When a Cl atom (bonded to Hf, and to Si of the surface; one of 2 alike) of intact adsorbed HfCl4 on bare Si0.5Ge0.5(100), with buckled dimers (p(2×2)) (coverage 0.82 per nm²) is calculated with HSE06 ΔSCF on r²SCAN+rVV10 geometries (remark: not checked against measurements; one random arrangement of the alloy), the Cl 2p3/2 binding energy shift relative to Cl bonded to Hf in gas-phase HfCl4 is -1.46 eV.
When a Cl atom (bonded to Mo, and to Ta of the surface; Cl-Mo 2.52 Å, Cl-surface Ta 2.46 Å; one of 2 alike) of intact adsorbed MoCl5 on uncovered, distorted (100) face of TaN in its cubic phase (areal coverage of 0.65 per square nanometer) is calculated with PBEsol ΔSCF on r²SCAN+rVV10 geometries (remark: not checked against measurements; the thin slab distorts; the surface is metastable, as it has a lower form; may be in another magnetic state; the slab is probably too thin, so it may be 0.4 eV off), the Cl 2p3/2 binding energy shift relative to Cl bonded to H in gas-phase HCl (work function of the adsorbate-free surface added) is -4.82 eV.
We ran RPBE ΔSCF on r²SCAN+rVV10 geometries on a Cl atom (in Cl3W; bonded to W) of the adsorbed product of the step WCl4* → WCl3* + Cl* (earlier: WCl5 dissociates at its bond to Cl) on bare Rh(111) (coverage 1.01 per nm²) (remark: not checked against measurements; the product may have lower forms) and found that its Cl 2p3/2 binding energy shift relative to Cl bonded to H in gas-phase HCl (work function of the adsorbate-free surface added) is -4.31 eV.
We ran PBEsol ΔSCF on r²SCAN+rVV10 geometries on a Cl atom (bonded to Al, and to Hf of the surface) of intact adsorbed AlMe2Cl on amorphous HfO2 surface with F at an areal density of 6.7 atoms/nm² (areal coverage of 0.84 per square nanometer) (remark: not checked against measurements; one small patch, and a learned potential made the glass; the surface is metastable, as it has a lower form) and found that its ΔBE Cl 2p3/2 vs. gaseous AlMe2Cl reference (Cl bonded to Al) is -0.71 eV.
We ran HSE06 ΔSCF on r²SCAN+rVV10 geometries on a Cl atom (bonded to Ta; Cl-Ta 2.23 Å) of intact adsorbed TaCl5 on F-terminated Si(100)-(2×1) (one F per dimer atom) (areal coverage of 0.85 per square nanometer) (remark: not checked against measurements; less sure, as electrons probably drifted into a level that the hole pulls down) and found that its Cl 2p3/2 core-electron binding-energy shift relative to molecular TaCl5 in the gas phase, Cl bound to Ta, mean over 5 atoms is -0.20 eV.
When a Cl atom (bonded to Si and Co of the surface; one of 2 alike) of reacted SnCl4 (split into Cl2Sn (on Co and Si) and 2 × Cl (on Co and Si)) on pristine CoSi2(111) terminated by a complete Si–Co–Si triple layer (areal coverage of 0.91 per square nanometer) is calculated with RPBE ΔSCF on r²SCAN+rVV10 geometries (remark: not checked against measurements; other products may be lower), the Cl 2p3/2 binding energy shift relative to Cl bonded to Sn in gas-phase SnCl4 (work function of the adsorbate-free surface added) is -2.22 eV.
We ran HSE06 ΔSCF on r²SCAN+rVV10 geometries on a Cl atom (bonded to 2 Zn of the surface; Cl-surface Zn 2.25 to 2.47 Å) of the adsorbed product of the step TiCl3* → TiCl2* + Cl* (earlier: TiCl4 dissociates at its bond to Cl) on clean wurtzite ZnO(10-10) (areal coverage of 0.75 per square nanometer) (remark: not checked against measurements; the product may have lower forms) and found that its Cl 2p3/2 binding energy shift relative to Cl bonded to Ti in gas-phase TiCl4 is -1.50 eV.
We ran RPBE ΔSCF on r²SCAN+rVV10 geometries on a Cl atom (bonded to 3 Au of the surface) of the adsorbed product of the step MoCl5 → MoCl4* + Cl* on bare (111)-oriented gold surface (areal coverage of 0.86 per square nanometer) (remark: not checked against measurements; the real surface's full reconstruction is left out; the product may have lower forms) and found that its Cl 2p3/2 binding energy shift relative to Cl bonded to H in gas-phase HCl (work function of the adsorbate-free surface added) is -4.94 eV.
We ran HSE06 ΔSCF on r²SCAN+rVV10 geometries on a Cl atom (bonded to B, and to Zr of the surface; one of 2 alike) of intact adsorbed BCl3 on bare, unpassivated (-111) surface of the monoclinic polymorph of ZrO2 (areal coverage of 0.75 per square nanometer) (remark: not checked against measurements) and found that its Cl 2p3/2 binding energy shift relative to Cl bonded to B in gas-phase BCl3 is -2.88 eV.
We ran PBEsol ΔSCF on r²SCAN+rVV10 geometries on a Cl atom (in Cl3HOV; bonded to V; accepting 2 H bonds from O) of the adsorbed product of the step O-H* + VOCl3 → O-VCl3(OH)* on α-cristobalite SiO2 (101) with silanol number α_OH = 4.9 nm⁻² (single silanols) (areal coverage of 0.61 per square nanometer) (remark: not checked against measurements; the product may have lower forms) and found that its Cl 2p3/2 binding energy shift relative to Cl bonded to V in gas-phase VOCl3 is -2.35 eV.
We ran RPBE ΔSCF on r²SCAN+rVV10 geometries on a Cl atom (in Cl4W; bonded to W) of the adsorbed product of the step WCl5 → WCl4* + Cl* on bare Ir(111) (coverage 0.98 per nm²) (remark: not checked against measurements; the product may have lower forms) and found that its Cl 2p3/2 binding energy shift relative to Cl bonded to H in gas-phase HCl (work function of the adsorbate-free surface added) is -3.80 eV.
We ran RPBE ΔSCF on r²SCAN+rVV10 geometries on a Cl atom (bonded to Ta; Cl-Ta 2.27 Å) of intact adsorbed TaCl5 on NiSi(010) (clean surface, Pnma indexing, b = shortest axis) (areal coverage of 0.89 per square nanometer) (remark: not checked against measurements; the thin slab distorts; the surface is metastable, as it has a lower form; at best metastable, as a reacted form is lower) and found that its ΔE_B(Cl 2p3/2) + Φ(adsorbate-free surface), relative to the average over 5 Cl bonded to Ta in gaseous TaCl5 is -2.38 eV.
When a Cl atom (bonded to N of the surface) of reacted ClF3 (split into Cl (on N) and 3 × F (on Si)) on beta-Si3N4 (0001) (clean surface) (areal coverage of 0.67 per square nanometer) is calculated with HSE06 ΔSCF on r²SCAN+rVV10 geometries (remark: not checked against measurements; the surface is metastable, as it has a lower form; other products may be lower; less sure, as electrons probably drifted into a level that the hole pulls down), the ΔBE(Cl 2p3/2) vs. gas-phase ClF3 (reference Cl bonded to 3 F) is -6.75 eV.
We ran HSE06 ΔSCF on r²SCAN+rVV10 geometries on a Cl atom (in Cl4Si2; bonded to Si, and to La of the surface; one of 2 alike) of reacted Si2Cl6 (split into Cl4Si2 (on La and O) and 2 × Cl (on La)) on pristine (0001) facet of hexagonal-phase La2O3 (areal coverage of 0.83 per square nanometer) (remark: not checked against measurements; other products may be lower; a little less sure, as it converged slowly) and found that its Cl 2p3/2 binding energy shift relative to Cl bonded to Si in gas-phase Si2Cl6 is -2.19 eV.
We ran HSE06 ΔSCF on r²SCAN+rVV10 geometries on a Cl atom (bonded to Ti; one of 2 alike) of intact adsorbed TiCl4 on (0001)-oriented AlN with three-quarters of a monolayer of fluorine atoms, referenced to the topmost aluminum layer (areal coverage of 1.00 per square nanometer) (remark: not checked against measurements; the slab has an unscreened polarization field; a bond of the surface opens) and found that its Cl 2p3/2 binding energy shift relative to Cl bonded to Ti in gas-phase TiCl4 is -0.94 eV.
We ran r²SCAN ΔSCF on r²SCAN+rVV10 geometries on a Cl atom (bonded to Zr) of intact adsorbed ZrCl4 on hydroxylated anatase TiO2(001) at a terminal OH coverage of 4.7 nm⁻² (areal coverage of 0.78 per square nanometer) (remark: not checked against measurements; the real surface's full reconstruction is left out) and found that its Cl 2p3/2 binding energy shift relative to Cl bonded to Zr in gas-phase ZrCl4 is -2.83 eV, its initial-state contribution to the Cl 2p3/2 core-level shift relative to Cl bonded to Zr in gas-phase ZrCl4 is -1.52 eV and its screening contribution to the Cl 2p3/2 binding energy shift with respect to Cl bound to Zr in gaseous ZrCl4 is -1.31 eV.
We ran PBEsol ΔSCF on r²SCAN+rVV10 geometries on a Cl atom (bonded to W, and to Ti of the surface; Cl-W 2.41 Å, Cl-surface Ti 2.43 Å; one of 2 alike) of intact adsorbed WOCl4 on clean TiN(100) (areal coverage of 0.86 per square nanometer) (remark: not checked against measurements) and found that its Cl 2p3/2 binding energy shift relative to Cl bonded to W in gas-phase WOCl4 (work function of the adsorbate-free surface added) is -3.78 eV.
We ran HSE06 ΔSCF on r²SCAN+rVV10 geometries on a Cl atom (bonded to Ge of the surface; accepting an H bond from O) of reacted HCl (split into Cl (on Ge) and H2O (with OH from the slab, with no bond to the surface)) on OH- and H-passivated Ge(100)-2×1 (one of each per dimer, OH lining one side of the row and H the other) (areal coverage of 0.78 per square nanometer) (remark: not checked against measurements; other products may be lower) and found that its Cl 2p3/2 binding energy shift relative to Cl bonded to H in gas-phase HCl is -3.83 eV.
When a Cl atom (in Cl3Si; bonded to Si; one of 3 alike) of the adsorbed product of the step SiCl4 → SiCl3* + Cl* on bare (111)-oriented platinum surface (areal coverage of 0.94 per square nanometer) is calculated with RPBE ΔSCF on r²SCAN+rVV10 geometries (remark: not checked against measurements; the program warned about the relaxation's electronic state; the product may have lower forms), the Cl 2p3/2 binding energy shift relative to Cl bonded to Si in gas-phase SiCl4 (work function of the adsorbate-free surface added) is -2.36 eV.
When a Cl atom (in Cl2Si; bonded to Si; one of 2 alike) of reacted SiCl4 (split into Cl2Si (on O) and 2 × Cl (on Ga)) on beta-Ga2O3 (010) (clean surface) (areal coverage of 0.73 per square nanometer) is calculated with PBEsol ΔSCF on r²SCAN+rVV10 geometries (remark: not checked against measurements; the surface is metastable, as it has a lower form; other products may be lower), the Cl 2p3/2 binding energy shift relative to Cl bonded to Si in gas-phase SiCl4 is -1.11 eV.
When a Cl atom (bonded to Si; one of 4 alike) of intact adsorbed Si2Cl6 on bare (111)-oriented aluminum surface (areal coverage of 0.91 per square nanometer) is calculated with PBEsol ΔSCF on r²SCAN+rVV10 geometries (remark: not checked against measurements; partly dissociated, with a bond stretched by over 18%; at best metastable, as a reacted form is lower; a charge-transfer final state, so the main line may lie higher), the Cl 2p3/2 binding energy shift relative to Cl bonded to Si in gas-phase Si2Cl6 (work function of the adsorbate-free surface added) is -2.43 eV.
We ran PBEsol ΔSCF on r²SCAN+rVV10 geometries on a Cl atom (in Cl2Nb; bonded to Nb, and to Mo of the surface; one of 2 alike) of reacted NbCl5 (split into Cl2Nb (on Mo) and 3 × Cl (on Mo)) on bare (110)-oriented molybdenum surface (areal coverage of 0.89 per square nanometer) (remark: not checked against measurements; other products may be lower) and found that its ΔE_B(Cl 2p3/2) + Φ(adsorbate-free surface), relative to the average over 5 Cl bonded to Nb in gaseous NbCl5 is -2.04 eV.
When a Cl atom (bonded to 3 Ag of the surface) of the adsorbed product of the step MoO2Cl2 → MoO2Cl* + Cl* on bare (111)-oriented silver surface (areal coverage of 0.87 per square nanometer) is calculated with PBEsol ΔSCF on r²SCAN+rVV10 geometries (remark: not checked against measurements; the product may have lower forms), the Cl 2p3/2 binding energy shift relative to Cl bonded to Mo in gas-phase MoO2Cl2 (work function of the adsorbate-free surface added) is -4.29 eV.
We ran RPBE ΔSCF on r²SCAN+rVV10 geometries on a Cl atom (in AlCl2; bonded to Al) of the adsorbed product of the step AlCl3 → AlCl2* + Cl* on bare (110)-oriented tantalum surface (areal coverage of 0.81 per square nanometer) (remark: not checked against measurements; the product may have lower forms; a charge-transfer final state, so the main line may lie higher) and found that its Cl 2p3/2 binding energy shift relative to Cl bonded to Al in gas-phase AlCl3 (work function of the adsorbate-free surface added) is -2.89 eV.
We ran PBEsol ΔSCF on r²SCAN+rVV10 geometries on a Cl atom (in BCl2; bonded to B, and to Al of the surface) of the adsorbed product of the step BCl3 → BCl2* + Cl* on clean α-Al2O3(0001) slab (areal coverage of 0.73 per square nanometer) (remark: not checked against measurements; the product may have lower forms) and found that its Cl 2p3/2 binding energy shift relative to Cl bonded to B in gas-phase BCl3 is 0.06 eV.
We ran CCSD(T) with a fixed core hole on r²SCAN+rVV10 geometries on a Cl atom (bonded to P; one of 3 alike) of gaseous phosphorus trichloride (PCl3) (molecule in vacuo) and found that its Cl 2p3/2 binding energy shift relative to Cl bonded to H in gas-phase HCl is -0.92 eV.
We ran HSE06 ΔSCF on r²SCAN+rVV10 geometries on a Cl atom (bonded to Ga of the surface) of reacted SiCl4 (split into Cl3Si (on Ga and N) and Cl (on Ga)) on clean GaN(10-10) (areal coverage of 1.01 per square nanometer) (remark: not checked against measurements; other products may be lower) and found that its Cl 2p3/2 binding energy shift relative to Cl bonded to Si in gas-phase SiCl4 is -3.44 eV.
When a Cl atom (bonded to Mo) of intact adsorbed MoCl5 on bare C54-TiSi2(001) (coverage 0.64 per nm²) is calculated with r²SCAN ΔSCF on r²SCAN+rVV10 geometries (remark: not checked against measurements; the thin slab distorts; the surface is metastable, as it has a lower form; at best metastable, as a reacted form is lower; a charge-transfer final state, so the main line may lie higher), the Cl 2p3/2 binding energy shift relative to Cl bonded to H in gas-phase HCl (work function of the adsorbate-free surface added) is -6.57 eV and the Cl 2p3/2 BE shift due to final-state effects, referenced to Cl bound to H in HCl vapor (WF of the adsorbate-free surface added to the BE) is -3.65 eV.
When a Cl atom (in Cl4W; bonded to W) of reacted WCl6 (split into Cl4W (on O and Ru) and 2 × Cl (on Ru)) on (2×2)-O/Ru(0001) (0.25 ML, hcp hollow) (areal coverage of 0.99 per square nanometer) is calculated with PBEsol ΔSCF on r²SCAN+rVV10 geometries (remark: not checked against measurements; other products may be lower), the Cl 2p3/2 binding energy shift relative to Cl bonded to W in gas-phase WCl6 (work function of the adsorbate-free surface added) is -2.43 eV.
We ran PBEsol ΔSCF on r²SCAN+rVV10 geometries on a Cl atom (in Cl3Ti; bonded to Ti, and to Pd of the surface; one of 3 alike) of the adsorbed product of the step TiCl4 → TiCl3* + Cl* on bare Pd(111) (coverage 0.95 per nm²) (remark: not checked against measurements; the product may have lower forms) and found that its Cl 2p3/2 binding energy shift relative to Cl bonded to Ti in gas-phase TiCl4 (work function of the adsorbate-free surface added) is -2.47 eV.